Calculated properties

Ca122 (No. 139) was studied in r2SCAN+rVV10, where its theoretical density equals 5.49 g/cm³, its cohesive energy equals 4.22 eV per atom and its Fermi-level density of states equals 0.12 per eV per atom.
Within DFT-r2SCAN, LiMn6Ge4Bi2 (No. 191) is found to have a theoretical density of 7.26 g/cm³, a cohesive energy of 3.14 eV per atom and a Fermi-level density of states of 0.54 per eV per atom.
Within r2SCAN+rVV10, aluminum thiophosphate (No. 137) is found to have a theoretical density of 2.05 g/cm³ and a cohesive energy of 3.93 eV per atom.
Within r2SCAN+D4, CH2Cl2·H2O (No. 4) is found to have a theoretical density of 1.52 g/cm³ and an energy above the convex hull of competing phases of 171 meV atom⁻¹.
Cr3CP (No. 63) was studied in DFT-r2SCAN, where its theoretical density equals 5.79 g/cm³, its energy above the convex hull of competing phases equals 10 meV atom⁻¹, its cohesive energy equals 4.53 eV per atom and its Fermi-level density of states equals 0.24 per eV per atom.
SnCdAg2Te4 (No. 121) was studied in r2SCAN+rVV10, where its theoretical density equals 5.97 g/cm³, its energy above the convex hull of competing phases equals 26 meV atom⁻¹ and its cohesive energy equals 2.87 eV per atom.
Within r2SCAN+rVV10, BiSrO2Br (No. 63) is found to have a theoretical density of 6.56 g/cm³, an energy above the convex hull of competing phases of -81 meV atom⁻¹ and a cohesive energy of 4.52 eV per atom.
Within DFT-r2SCAN, Fe3Sc2As (No. 194) is found to have a theoretical density of 6.19 g/cm³, an energy above the convex hull of competing phases of 146 meV atom⁻¹, a cohesive energy of 4.62 eV per atom and a Fermi-level density of states of 0.67 per eV per atom.
Within r2SCAN+U, Na6Ni5Mn6O23 (No. 1) is found to have a theoretical density of 4.16 g/cm³ and an energy above the convex hull of competing phases of 37 meV atom⁻¹.
Within DFT-PBE, hexagonal lithium peroxide is found to have a theoretical density of 2.29 g/cm³, an energy above the convex hull of competing phases of -29 meV atom⁻¹ and a cohesive energy of 3.77 eV per atom. Experiment gives it a density of 2.26 g/cm³.
Within DFT-r2SCAN, SnInRuMg (No. 102) (nonmagnetic calculation) is found to have a theoretical density of 6.92 g/cm³, a cohesive energy of 3.66 eV per atom and a Fermi-level density of states of 0.284 per eV per atom.
Within r2SCAN+U+rVV10, VNbCl6 (No. 146) is found to have a theoretical density of 3.16 g/cm³ and an energy above the convex hull of competing phases of 31 meV atom⁻¹.
RuCrSr2O6 (No. 36) was studied in r2SCAN+U, where its theoretical density equals 5.68 g/cm³ and its energy above the convex hull of competing phases equals 31 meV atom⁻¹.
Sn2AsSe (No. 123) was studied in DFT-PBE, where its theoretical density equals 6.22 g/cm³, its energy above the convex hull of competing phases equals 42 meV atom⁻¹, its cohesive energy equals 3.19 eV per atom and its Fermi-level density of states equals 0.45 per eV per atom.
Hf2PbSrO6 (No. 31) was studied in DFT-PBE, where its theoretical density equals 8.80 g/cm³, its energy above the convex hull of competing phases equals 6 meV atom⁻¹ and its cohesive energy equals 6.53 eV per atom.
ScLaBaO4 (No. 63) was studied in DFT-r2SCAN, where its theoretical density equals 5.85 g/cm³, its energy above the convex hull of competing phases equals -1 meV atom⁻¹ and its cohesive energy equals 6.61 eV per atom.
SrLaRh (P-3m1) was studied in DFT-PBE, where its theoretical density equals 4.73 g/cm³, its energy above the convex hull of competing phases equals 148 meV atom⁻¹, its cohesive energy equals 4.18 eV per atom and its Fermi-level density of states equals 1.10 per eV per atom.
AgCuLa2Sb4 (No. 115) was studied in DFT-r2SCAN, where its theoretical density equals 7.46 g/cm³, its energy above the convex hull of competing phases equals 21 meV atom⁻¹, its cohesive energy equals 3.92 eV per atom and its Fermi-level density of states equals 0.22 per eV per atom.
Within DFT-PBE, NaHP2O6 (No. 2) is found to have a theoretical density of 1.99 g/cm³, an energy above the convex hull of competing phases of -3 meV atom⁻¹ and a cohesive energy of 4.89 eV per atom.
double perovskite cesium sodium bismuth chloride was studied in DFT-r2SCAN, where its theoretical density equals 3.67 g/cm³ and its cohesive energy equals 3.13 eV per atom.
Within DFT-r2SCAN, TiCaN2 (No. 59) (nonmagnetic calculation) is found to have a theoretical density of 3.60 g/cm³ and a cohesive energy of 5.73 eV per atom.
Within r2SCAN+U, Al3FeO6 (No. 148) is found to have a theoretical density of 4.32 g/cm³.
Within DFT-r2SCAN, Tl2FeLu6 (No. 189) is found to have a theoretical density of 10.96 g/cm³ and a cohesive energy of 4.08 eV per atom.
Within DFT-r2SCAN, tin (No. 88) is found to have a theoretical density of 6.29 g/cm³, an energy above the convex hull of competing phases of 101 meV atom⁻¹, a cohesive energy of 3.16 eV per atom and a Fermi-level density of states of 0.09 per eV per atom. In experiments on Sn (I41/amd), the cohesive energy is 3.12 eV per atom (heats of formation). In experiments on Sn (white tin, I41/amd), the density is 7.29 g/cm³ (288 K).